{"compound": "In5GaAs2Sb4", "space_group": "C2", "method": "r2SCAN meta-GGA", "cell length a [Å]": 14.20, "unit cell dimension b [Å]": 6.326, "c-axis length [Å]": 8.951, "density ρ [g/cm3]": 5.576, "average nearest-neighbor distance [Å]": 2.657, "conventional unit-cell parameter β [°]": 108.4}
{"compound": "SbSO", "space_group": "I4/mmm", "method": "r2SCAN meta-GGA", "cell length a [Å]": 3.824, "c-axis length [Å]": 14.34, "density ρ [g/cm3]": 5.380, "average nearest-neighbor distance [Å]": 2.201, "min. O–1NN distance [Å]": 2.275, "maximum first-shell O–neighbour separation r_max [Å]": 2.275}
{"compound": "Cs2SeSO5", "space_group": "P1", "method": "HSE06 hybrid DFT", "cell length a [Å]": 5.407, "unit cell dimension b [Å]": 5.809, "c-axis length [Å]": 7.852, "density ρ [g/cm3]": 3.359, "average nearest-neighbor distance [Å]": 1.921}
{"compound": "Sr4SiGeO8", "space_group": "F222", "method": "HSE06 hybrid DFT", "cell length a [Å]": 6.502, "unit cell dimension b [Å]": 10.36, "c-axis length [Å]": 12.98, "density ρ [g/cm3]": 4.402, "average nearest-neighbor distance [Å]": 1.924, "min. O–1NN distance [Å]": 1.648}
{"compound": "Pb5SSe2Te2", "space_group": "R3m", "method": "DFT (PBEsol)", "cell length a [Å]": 4.381, "c-axis length [Å]": 53.62, "density ρ [g/cm3]": 8.278, "average nearest-neighbor distance [Å]": 3.062}
{"compound": "Nb2Ag", "space_group": "P4/nmm", "method": "DFT (PBEsol)", "cell length a [Å]": 3.321, "c-axis length [Å]": 9.415, "density ρ [g/cm3]": 9.390, "average nearest-neighbor distance [Å]": 2.811, "mean bond length at the Ag site for 9-fold coordination [Å]": 2.838}
{"compound": "rocksalt MgSe", "system": "P = 4.5 GPa", "method": "r2SCAN meta-GGA", "cell length a [Å]": 5.357, "density ρ [g/cm3]": 4.463, "average nearest-neighbor distance [Å]": 2.678, "min. Se–1NN distance [Å]": 2.678, "maximum first-shell Se–neighbour separation r_max [Å]": 2.678, "relative change in volume ΔV/V_0 [%]": -5.769, "observed": "MgSe (NaCl type, Fm-3m) at ambient pressure: a = 5.451 Å; MgSe (rock salt, Fm-3m) at ambient pressure: density 4.21 g/cm³"}
{"compound": "Sn2GeSi", "space_group": "Pmm2", "system": "P = 1 GPa", "method": "r2SCAN meta-GGA", "cell length a [Å]": 4.218, "unit cell dimension b [Å]": 4.272, "c-axis length [Å]": 6.082, "density ρ [g/cm3]": 5.124, "average nearest-neighbor distance [Å]": 2.543, "min. Si–1NN distance [Å]": 2.475}